Calculated properties

ωB97X-D3(BJ) gives the gas-phase oxidative addition Rh(hfac)(CO)2 + N2H4 → Rh(hfac)(NH2)2(CO)2 (hfac: hexafluoroacetylacetonate) (remark: a species has a lower, rearranged form) a cleaved N-N bond distance in the product of 2.90 angstrom, a N–N Mayer bond order in the product (cleaved bond) of 0.00, a Rh-N distance of the shorter new bond in the product of 1.99 angstrom, a MBO of the shorter newly formed Rh–N bond in the product of 1.04, a bond length of the longer of the newly formed Rh-N bonds in the product of 2.01 angstrom and a product-state Mayer bond order of the longer Rh-N bond formed of 1.07.